DFT results

Crystal, Space group, System, Theory, Remark, Result
Mn2SrF6, "C2/m, #12", -, DFT (r2SCAN), not the ground state, volume per atom 15.7 Å^3/atom
Zn2Sn3MgO6, "Pmm2, #25", "neutral native tin interstitial, supercell size: 24 atoms", rev-vdW-DF2, -, calculated largest gap near E_F 0.505 eV; calculated electronic gap between occupied and empty levels 0.505 eV
Sn2SiGe3, I-4m2, "(100) surface, 8.4 Å film, hydrogen-capped", DFT-LDA, -, CBM depth below vacuum 3.94 eV
AuPdLaCa (110), "F-43m, #216", 10.2 Å thin film, r2SCAN+SOC, -, E_surf 0.79 J/m^2
CdBa2Sb2, "Ibam, #72", -, PET-OMat-S (machine-learned potential), -, E_f -0.85 eV atom⁻¹
Sc6AsS5, C2/m, -, PET-MAD-S 1.6 (machine-learned potential), -, E_f -2.06 eV atom⁻¹
CrSr2BaF8 (110), "P-1, #2", 7.1 Å thin film, r2SCAN+rVV10, -, maximum local spin moment 3.263 μB
Ni3Pt, "R-3m, #166", -, PBEsol+DMFT, -, max. long-lived d moment (PM state) 0.445 μB; largest instantaneous d-electron local moment 1.066 μB; quasiparticle mass enhancement 2.520
PtRh2 (100), "Pnma, #62", 10.8 Å thin film, vdW-DF3-opt1, -, electronic density of states near the Fermi level (within about 0.2 eV) 1.784 states/eV per atom
SmSF, P4/nmm, "(100) surface, 3.9 Å film", hybrid DFT (HSE06), doubtful, CBM depth below vacuum 4.63 eV
CeLi2N2, "P-3m1, #164", "oxygen atom occupying a nitrogen lattice site, 1/12 substitution", MACE-MPA-0 (machine-learned potential), -, energy of substitution -3.38 eV
ordered Hf1.5Zr0.5O, "Imma, #74", -, DFT (r2SCAN), -, mean bond length at the Hf site for 3-fold coordination 2.246 Å